LAK ΔSCF on r²SCAN geometries gives an In atom (with a share of the trapped electrons; neighbours O at 2.11, 2.19 and 2.24 Å; nearest metal Ga at 2.62 Å; 1.77 Å from the defect) at an O vacancy holding one H (charge -1; as H on metal; the missing O was bonded to 2 In and 1 Ga; nearest metals Ga at 1.5 Å, In at 1.8 Å, In at 2.3 Å, Ga at 3.0 Å and Ga at 3.3 Å) in amorphous oxide of In and Ga in the atomic ratio 1:1 (remark: not checked against measurements; a learned potential made the glass; it may ionize in a larger cell; metals trap two of the electrons, and in HSE06 such forms are almost never as stable as charge +1; without the cell's charged background, about 0.2 eV higher per unit of positive charge) an indium 3d core-level binding energy minus its mean value in the film without defects of -0.33 eV.
r²SCAN on r²SCAN+rVV10 geometries predicts that a surface Rh atom (bonded to 9 Rh, and to C of the adsorbate; level with the adsorbate-free surface's top heavy atom; one of 6 alike) beside the adsorbed product of the step AlMe2* → AlMe* + Me* (earlier: AlMe3 monomer dissociates at its bond to Me) on bare Rh(111) (coverage 1.01 per nm²) (remark: the product may have lower forms) has a Bader effective charge of rhodium in the ground state of 0.04 e, a QTAIM charge of Rh in the presence of the core hole, including the hole's charge of -0.07 e and a peak-to-peak variation of the initial-state rhodium 3d5/2 shift among like atoms of 0.07 eV.
DD-PBE0 on HSE06 geometries gives a complex of antisite C on the Si sublattice and an Al dopant on a Si site in 4H-silicon carbide (4H polytype, charge 0, spin 1/2, on the quasi-cubic site of Si and the quasi-cubic site of Si, about C1 symmetry, nucleus: Si with 4 C at 1.87 to 1.94 Å, 1.94 Å from the atom with the most spin) a Voronoi atomic spin population ρ of 0.007 electrons.
r²SCAN on HSE06 geometries gives C on O's site next to Y on Al's site in alpha-Al2O3 [R-3c] (charge 0, spin 1, about C1 symmetry, nucleus: Al with 5 O at 1.86 to 1.99 Å and 1 C at 1.96 Å, 1.96 Å from the atom with the most spin) a ²⁷Al quadrupolar coupling constant of -8.76 MHz and a Voronoi atomic spin population ρ of 0.041 electrons.
LAK on r²SCAN geometries gives 4H-SiC (P63mc) with Zn on 2.78% of the C sites (1.3×10²¹ cm⁻³) (periodic array of neutral dopants, site beside 4 Si (hexagonal), at the undoped r2SCAN lattice, site symmetry 3m, no spin-orbit coupling) (remark: not checked against measurements; another form is close in energy, and other methods may prefer it) a supercell magnetic moment per dopant atom of 1.96 μB, a site-projected magnetic moment of Zn of 0.41 μB and a magnetic moment on the nearest neighbors of Zn of 0.44 μB.
r²SCAN ΔSCF on r²SCAN+rVV10 geometries predicts that a C atom (in a molecule with no bond to the surface; bonded to 3 H and C; one of 2 alike) of intact adsorbed 3-hexyne on amorphous HfO₂ bearing 6.7 OH groups per square nanometer (coverage 0.84 per nm²) (remark: its lab check passed, but had no case like this; one small patch, and a learned potential made the glass) has a C 1s BE (vs. E_vac of the adsorbate-free surface, one-point calibration to experiment) of 289.47 eV.
HISS gives an interstitial H atom near the interface of an Al₂O₃ layer on Ge(001) (5.8 Å into the amorphous Al2O3 from interface 2, the lower (001) face of Ge against Al2O3, bonded to 1 O at charge +1, bonded to 2 Al at charge -1, Fermi level at the VBM of Ge, against H2 molecules) (remark: one site in one model; includes a wider rearrangement of the stack; not checked against measurements) an E_form(q = +1) of -1.40 eV.
HSE predicts that the W interstitial in cubic S₃SeZn₄ [P4̄3m] (an ordered alloy) (remark: a lower state may be missing; this method missed its lab check on levels) has a 0–0 transition energy for hole capture starting from charge state +1 of 1.80 eV, a lattice reorganization energy λ (h⁺ capture, initial q = +1) of 0.30 eV, an avg. phonon energy (h⁺ capture at q = +1) of 26 meV, a lower bound on the Huang–Rhys factor S for hole capture in charge state +1 of 11.4, a classical barrier height E_b for nonradiative h⁺ capture at q = +1 of 1.85 eV and a peak emission energy E_em for hole capture at charge +1 (if radiative) of 1.49 eV.
RPBE on rescaled r²SCAN geometries gives cleavage through a sheet of V on Ta sites in the (10-10) plane of hexagonal TaN (tantalum nitride) [P6̄m2] (WC-type structure, 2.95 V per nm² or 1 per 4 primitive cells of the plane, neutral cell, cut between atomic planes 1.70 Å apart, with N outermost on one side and Ta on the other) (remark: not checked against measurements; may be of another magnetic state) a rigid ΔW_sep per V atom (doped minus pure crystal) of -0.71 eV, an ideal cleavage strength (rigid separation, estimated at the opening where the r2SCAN stress peaks) of 51.7 GPa and a relative shift of the maximum traction from the pure-crystal value, estimated at the opening of maximum traction in r2SCAN of -6.6 %.
r²SCAN+rVV10 predicts that the reaction NH2* → NH* + H* (decomposition of an adsorbed fragment; the group's H moves to a surface Si atom that is two bonds from its site, and its N atom bonds to a surface Si atom that is bonded to its site) at the two atoms of one dimer (Si-NH2 and Si-H) on clean Si(001)-(2×1) apart from the reaction site (2.36 nm² cell) (remark: its electronic state is in doubt) has an E_ZPE(TS) − E_ZPE(initial state) of -0.18 eV.
r²SCAN ΔSCF on r²SCAN+rVV10 geometries gives a surface Cu atom (bonded to H and 9 Cu; level with the adsorbate-free surface's top heavy atom; one of 3 alike) beside the adsorbed product of the step Me* → CH2* + H* (earlier: Me is adsorbed alone) on bare Cu(111) (coverage 1.14 per nm²) (remark: the product may have lower forms) a Cu 2p3/2 binding energy (referenced to the Fermi level, calibrated to one measured line) of 932.68 eV, a Cu 2p3/2 CLS relative to the substrate component of -0.12 eV, a Cu 2p3/2 core-level shift excluding final-state screening, relative to the same line of the substrate of -0.18 eV and a Cu 2p3/2 core-level shift from the substrate line (final-state part only) of 0.06 eV.
LAK on r²SCAN geometries predicts that a Zn atom (bonded to 4 O at 1.89 to 2.03 Å) in amorphous Ga-Zn oxide (Ga:Zn = 1:1) (defect-free, quenched sample 3) (remark: such values missed their lab check; a learned potential made the glass; the sign means little, as η is near 1) has a ⁶⁷Zn quadrupolar coupling constant C_Q of -17.8 MHz.
optB88-vdW//rev-vdW-DF2 gives the reaction Si3H8* + Cl* → SiH3SiH2SiH2* + HCl* on Ru/Si-terminated CsCl-type RuSi(110) precovered with 7.2 Cl per nm² (0.97 nm² cell) (remark: the same calculation in rev-vdW-DF2 missed its lab check on clean surfaces' barriers; the barrier may be too high, as the path starts above the reactants' lowest state; the layer rearranges into a higher form than its reference, and a lower one may exist; the barrier may be too low, as DFT didn't follow the whole path; the clean surface was searched harder than the layer; it binds differently on the clean surface) a difference in gas-referenced transition-state energy between the covered and clean surfaces (covered − clean) of 2.93 eV.
HSE06 on r²SCAN geometries gives an O atom (bonded to 2 Ga and 1 Zn; 2.62 Å from the defect) at an O vacancy (charge 0; the missing O was bonded to 1 In and 2 Ga; nearest metals In at 1.6 Å, Ga at 1.8 Å, Ga at 2.1 Å, In at 2.9 Å and In at 3.6 Å) in amorphous In-Ga-Zn oxide (In:Ga:Zn = 2:3:1) (remark: such values missed their lab check; a learned potential made the glass) a C_Q(¹⁷O) of -4.02 MHz.
harmonic transition-state theory on rev-vdW-DF2 predicts that the reaction Al(CH3CH(CH2)CH3)3* → Al(CH3CH(CH2)CH3)2* + CH3CH(CH2)CH3* on Al-terminated RuAl(100) precovered with 1.9 acac per nm² (1.61 nm² cell, acac: acetylacetonate) (remark: this method missed its lab check on clean surfaces' barriers; the barrier may be too high, as the path starts above the reactants' lowest state; any barrier to entering the layer is left out; only an estimate, as no saddle converged; may be too fast, as any rise to the separated fragments isn't counted) has a log10 of the reactive uptake coefficient at 300 °C, excluding site blocking by the layer of -2.1.
r²SCAN gives a free-standing 0.18 nm thick (100) film of Mo3Si [Pm-3n] (1 atomic layer, both faces Mo/Si-terminated) (remark: partly reconstructed from the ideal cut; magnetic here, unlike the bulk, perhaps spuriously; functionals differ widely on its moments) a broadened density of states at the Fermi level (E_F in the band gap) of 0.0296 states/(eV atom).
r²SCAN gives F-43m SiGe containing 7.3×10²⁰ cm⁻³ of S_Si defects (3.12% of Si sites) (ordered alloy, periodic array of neutral dopants, at the undoped r2SCAN lattice, site symmetry -43m, no spin-orbit coupling) (remark: not checked against measurements; another form is close in energy, and other methods may prefer it; its carriers are neither clearly free nor bound; the conduction band edge is ill-defined) a doping-induced shift of the lowest level of the split conduction band edge of -0.279 eV, a spectral weight (split conduction band edge, lowest level) of 39 %, a ΔE of the second-lowest split CBM level (doped minus undoped) of 0.002 eV, a spectral weight carried by the second-lowest level arising from the conduction-band-edge splitting of 26 %, a doping-induced shift of the third-lowest CBM sublevel of 0.195 eV and a SW of the third-lowest conduction-band-edge sublevel of 33 %.
r²SCAN gives an O atom (bonded to 1 In and 2 Ga; 3.82 Å from the defect) at two interstitial H from a split H2 (charge 0; as one H on metal and a hydroxyl; the metals nearest to either H are Zn at 1.7 Å, Zn at 1.7 Å, Zn at 2.3 Å, Ga at 2.4 Å and Ga at 2.6 Å) in amorphous InGaZnO4 of low density (5.53 g/cm³) (remark: not checked against measurements; a learned potential made the glass; with the core hole its sign may differ) an initial-state contribution to the O 1s binding energy shift from the average over O atoms in the defect-free film of 0.27 eV and an initial-state contribution to the O 1s binding energy shift, referenced to the same atom with no defect present of 0.06 eV.
a mean-field microkinetic model on optB88-vdW//rev-vdW-DF2 (worse than guessing on published processes) predicts that thermal ALD of CoAl on Al/Co-terminated CoAl(110) from CoH(PF3)4, then Al(CH3)3, then H2 (doses: 10 Pa for 2 s then 100 Pa for 10 s then 100 Pa for 10 s, with 5 s purges) (remark: this model missed its lab check; growth from the precursor alone may be false; no growth of CoAl, with solid C favoured; that may be false, as this functional puts deposition too far uphill) has a net growth per cycle of aluminum at a deposition temperature of 300 °C of 0.31 atoms/nm².
PBEsol on HSE06 geometries predicts that a complex of a Zn dopant on a Sn site and a Nb dopant on a Sn site in rutile tin dioxide (charge +1, spin 1, about C1 symmetry, nucleus: Sn with 6 O at 2.02 to 2.21 Å, 3.69 Å from the atom with the most spin) (remark: not a gapped ground state in this method; the isotropic part lacks core polarization) has an a_iso(¹¹⁹Sn) of 84.1 MHz and an anisotropic ¹¹⁹Sn hyperfine coupling constant b (A∥ = a + 2b) of 2.30 MHz.
r²SCAN+rVV10 gives the reaction Cl* + H* → HCl(g) (recombinative desorption) at the two atoms of one dimer (Si-Cl and Si-H) on otherwise clean Si0.5Ge0.5(001)-2×1 (2.46 nm² cell) (remark: this method missed its lab check on barriers; a lower path may exist; one random arrangement of the alloy; the saddle may be that of another motion) an activation energy E_a of 2.85 eV, an E_b,rev referenced to the adsorbed products of 0.05 eV and a ΔE‡_overall, largest rise from any state to a subsequent one, desorption step included of 2.86 eV.
TASK predicts that copper interstitial close to the amorphous Al₂O₃/amorphous InGaZn₄O₇ interface (1.8 Å into the amorphous Al2O3 from interface 1, bonded to 4 O at charge +3, bonded to 4 O at charge +1) (remark: one site in one model; shallow levels aren't counted) has a preferred charge state for a Fermi level at the valence band top of amorphous InGaZn₄O₇ of 2 e and a stable charge state with the Fermi level at the conduction band minimum of a-InGaZn₄O₇ of 1 e.
LAK on r²SCAN geometries gives the O atom (of those within 4 Å) whose 1s level changes most at interstitial H (charge -1) in amorphous oxide of In and Ga in the atomic ratio 3:1 (remark: such values missed their lab check; a learned potential made the glass; some sites may ionize in a larger cell; some sites aren't minima in HSE06; some sites include a lasting rearrangement of the glass; most sites probably have a lower form) a mean absolute ¹⁷O NQCC (C_Q) of 34 oxygen sites of 3.57 MHz, a smallest absolute ¹⁷O quadrupole coupling constant C_Q among 34 sites of 0.92 MHz, a ¹⁷O C_Q magnitude (max of 34 sites) of 5.97 MHz, a 1σ scatter of absolute ¹⁷O C_Q values over 34 sites of 1.37 MHz, a ¹⁷O NMR quadrupolar coupling magnitude abs(C_Q), averaged over the 8 sites with 2 O–In and 1 O–Ga bonds each of 4.44 MHz and a ⟨abs(C_Q)⟩ of ¹⁷O over 10 sites bonded to 3 In of 3.80 MHz.
r²SCAN gives an O atom (bonded to 3 In; 3.38 Å from the defect) at an O vacancy (charge +2; the missing O was bonded to 2 In and 2 Zn; nearest metals Zn at 2.3 Å, In at 2.4 Å, In at 2.4 Å, Zn at 2.7 Å and In at 3.8 Å) in amorphous oxide of In and Zn in the atomic ratio 5:1 (remark: such values missed their lab check; a learned potential made the glass) a C_Q(¹⁷O) of 5.33 MHz and a quadrupolar asymmetry parameter η_Q of 0.49.
LDA on r²SCAN+rVV10 geometries predicts that a free-standing (10-10) film of 6 cation layers cut from wurtzite (P63mc) ZnO (2×1 cell, bare, doped with 1 Ga for Zn and 1 N for O per 34 Å² cell, dopants in the middle layers) (remark: not checked against measurements) has a solution energy (taking up β-Ga2O3 and NH3 and giving off wurtzite ZnO and H2O) of 1.444 eV per Ga and a doping-induced change in vacuum-level offset (absolute value) of 0.39 eV.
harmonic transition-state theory on RPBE//rev-vdW-DF2 gives the reaction Cu(CH3C(O)CHC(CH2)O)(P(CH3)3)* → Cu(P(CH3)3)* + CH3C(O)CHC(CH2)O* on Al/Cu-terminated η2-CuAl(001) (axes b < c < a) a log10 of the reverse rate coefficient in s⁻¹ per surface site at 300 °C, for unit coverages of the reacting species of 6.0.
GGA-PBEsol gives wurtzite ZnO with Cd on 8.33% of the cation sites ((0001) film at +1% biaxial strain, one quasi-random Zn44Cd4O48 cell) (remark: not checked against measurements) a lattice parameter a of 3.292 Å and a c-axis lattice parameter of 5.196 Å.
DD-PBE0 on HSE06 geometries predicts that a complex of the H interstitial and an Y dopant on a Zr site in HfZrO₄ (HZO) [Pc] (polar orthorhombic phase, Hf and Zr in alternate (001) planes, charge -1, spin 1/2, about C1 symmetry, nucleus: Y with 7 O at 2.15 to 2.36 Å and 1 H at 2.69 Å, part of the defect, 5.09 Å from the atom with the most spin) (remark: this charge is never the stable one) has a Voronoi atomic spin population ρ of 0.003 electrons.
r²SCAN+rVV10//rev-vdW-DF2 gives the reaction Ru(dmpd)2(g) + 1/2 CH3OH(g) → Ru(s) + 2 Hdmpd(g) + 1/2 CO(g) (Hdmpd: 2,4-dimethyl-1,3-pentadiene, dmpd: 2,4-dimethylpentadienyl) (remark: this method missed its lab check, putting depositions too far uphill) an electronic reaction energy ΔE_r of -0.31 eV, a Δ_rG at 200 °C, p_i = 1 bar for every gas of -1.53 eV, a Δ_rG at 300 °C, p_i = 1 bar for every gas of -1.77 eV and a Δ_rG at 400 °C, p_i = 1 bar for every gas of -2.01 eV.
HSE predicts that Fe migration by the interstitial mechanism in MgO [Fm-3m] (path: the lowest for long-range travel, charge 0) (remark: a rival form or path lies close; the supercell may bias an open shell's anisotropy; not checked against measurements) has a lowest principal component of the activation elastic dipole tensor, transition state minus the orientation average of the ground state (positive if the crystal expands) of -6.1 eV, an intermediate principal value of the saddle-point elastic dipole tensor relative to the orientation-averaged ground state (positive = expansive) of -1.4 eV and a highest principal value of the activation elastic dipole tensor (saddle point minus orientation-averaged ground state, positive for expansion) of 4.1 eV.
r²SCAN on HSE06 geometries predicts that a vanadium dopant on a Ti site in anatase titanium dioxide (charge 0, spin 1/2, about Cs symmetry, nucleus: O with 2 Ti at 1.91 to 1.96 Å and 1 V at 2.00 Å, 2.0 Å from the atom with the most spin) has a ¹⁷O quadrupole coupling constant of -1.71 MHz and a Voronoi atomic spin population ρ of -0.003 electrons.
transition-state theory with Eckart tunneling on r²SCAN-D4//ωB97X-D3(BJ) predicts that the gas-phase proton-transfer reaction Ta(CH₃)(OH)₂Cl₂ + H₂O → Ta(OH)₃Cl₂ + CH₄ (remark: the same calculation in ωB97M-V missed its lab check on rates) has a log₁₀[k_∞(100 °C)/(cm³ molec⁻¹ s⁻¹)] of -14.6, a log₁₀[k_∞(200 °C)/(cm³ molec⁻¹ s⁻¹)] of -14.4, a log₁₀[k_∞(300 °C)/(cm³ molec⁻¹ s⁻¹)] of -14.3 and a log₁₀[k_∞(400 °C)/(cm³ molec⁻¹ s⁻¹)] of -14.1.